{"compound": "manganese selenide (MnSe)", "space_group": "P6₃/mmc", "method": "CHGNet 0.3.0 (machine-learned potential)", "remark": "not the ground state; doubtful: it relaxed to a cell whose proportions differ from the given one's by over 8%", "elastic constant C44 [GPa]": 12.46, "Poisson's ratio (Hill average)": 0.379, "longitudinal speed of sound in a polycrystal [km/s]": 3.651, "transverse speed of sound in a polycrystal [km/s]": 1.613, "elastic Debye temperature [K]": 199.6, "observed": "MnSe (cubic, Fm-3m): Debye temperature 360 K"}
{"compound": "Sr₂NiSeO₆", "space_group": "I4/m", "method": "SevenNet-0+D3(BJ) (machine-learned potential)", "remark": "not the ground state", "elastic constant C44 [GPa]": 36.14, "Poisson's ratio (Hill average)": 0.330, "longitudinal speed of sound in a polycrystal [km/s]": 6.047, "transverse speed of sound in a polycrystal [km/s]": 3.049, "elastic Debye temperature [K]": 447.7}
{"compound": "magnesium cadmium beryllium sulfide (MgCdBe₂S₄)", "space_group": "P3m1", "method": "SevenNet-l3i5+D3(BJ) (machine-learned potential)", "elastic constant C44 [GPa]": 4.15, "Poisson's ratio (Hill average)": 0.409, "longitudinal speed of sound in a polycrystal [km/s]": 5.473, "transverse speed of sound in a polycrystal [km/s]": 2.142, "elastic Debye temperature [K]": 273.7}
{"compound": "zinc nickel bromide (ZnNi₂Br₆)", "space_group": "P-31m", "system": "on the lattice of CdNi2Br6", "method": "rVV10", "elastic constant C44 [GPa]": 4.74, "largest spin moment on one atom [μB]": 1.416, "Poisson's ratio (Hill average)": 0.266}
{"compound": "LaAgSbF", "space_group": "P4/nmm", "method": "PET-MAD-S 1.6 (machine-learned potential)", "elastic constant C44 [GPa]": 37.38, "Poisson's ratio (Hill average)": 0.331, "longitudinal speed of sound in a polycrystal [km/s]": 3.864, "transverse speed of sound in a polycrystal [km/s]": 1.944, "elastic Debye temperature [K]": 233.5}
{"compound": "CrMoSi3C5", "space_group": "R3m", "method": "SevenNet-l3i5 (machine-learned potential)", "elastic constant C44 [GPa]": 36.99, "Poisson's ratio (Hill average)": 0.376, "longitudinal speed of sound in a polycrystal [km/s]": 8.624, "transverse speed of sound in a polycrystal [km/s]": 3.842, "elastic Debye temperature [K]": 580.4}
{"compound": "Mn₅NiCu₄ intermetallic", "space_group": "P3m1", "method": "SevenNet-0 (machine-learned potential)", "remark": "not the ground state", "elastic constant C44 [GPa]": 53.09, "Poisson's ratio (Hill average)": 0.359, "longitudinal speed of sound in a polycrystal [km/s]": 5.225, "transverse speed of sound in a polycrystal [km/s]": 2.447, "elastic Debye temperature [K]": 364.1}
{"compound": "Pd₃Ni₅ intermetallic", "space_group": "P4/mmm", "method": "EAM (force field)", "elastic constant C44 [GPa]": 81.13, "Poisson's ratio (Hill average)": 0.345, "longitudinal speed of sound in a polycrystal [km/s]": 4.664, "transverse speed of sound in a polycrystal [km/s]": 2.271, "elastic Debye temperature [K]": 326.8}
{"compound": "Fe4Ni", "space_group": "I4/m", "method": "EAM (force field)", "elastic constant C44 [GPa]": 112.1, "Poisson's ratio (Hill average)": 0.318, "longitudinal speed of sound in a polycrystal [km/s]": 5.605, "transverse speed of sound in a polycrystal [km/s]": 2.898, "elastic Debye temperature [K]": 425.8}
{"compound": "Hf4AuIn3", "space_group": "I4/mmm", "method": "PET-OMat-S (machine-learned potential)", "elastic constant C44 [GPa]": 71.31, "Poisson's ratio (Hill average)": 0.327, "longitudinal speed of sound in a polycrystal [km/s]": 3.582, "transverse speed of sound in a polycrystal [km/s]": 1.818, "elastic Debye temperature [K]": 219.9}
{"compound": "ScNiLiAl intermetallic", "space_group": "F-43m", "method": "hybrid DFT (HSE06)", "elastic constant C44 [GPa]": 56.53, "Poisson's ratio (Hill average)": 0.268, "longitudinal speed of sound in a polycrystal [km/s]": 6.410, "transverse speed of sound in a polycrystal [km/s]": 3.608, "elastic Debye temperature [K]": 488.8}
{"compound": "SrMgIn₂Ga₂ intermetallic", "space_group": "P-3m1", "method": "PET-OMat-S (machine-learned potential)", "elastic constant C44 [GPa]": 15.21, "Poisson's ratio (Hill average)": 0.338, "longitudinal speed of sound in a polycrystal [km/s]": 3.128, "transverse speed of sound in a polycrystal [km/s]": 1.547, "elastic Debye temperature [K]": 177.2}